## Rh<sub>3</sub>ZnIn<sub>3</sub> (R-3m, No. 166)
r2SCAN meta-GGA results
reflectivity at 450 nm: 50 %
reflectivity at 550 nm: 60 %
reflectivity at 633 nm: 63 %
reflectivity at 650 nm: 63 %